| Formula | Case | Method | Remark | d(Xe–W_surf) [Å] | Vertical distance above the highest heavy atom of the adsorbate-free surface [Å] |
|---|---|---|---|---|---|
| bare W(110) | Xe atom (bonded to W of the surface) of reacted XeF2 (split into Xe (on W) and 2 × F (on W)), coverage 0.88 per nm² | r2SCAN+rVV10 | other products may be lower | 3.39 | 3.4 |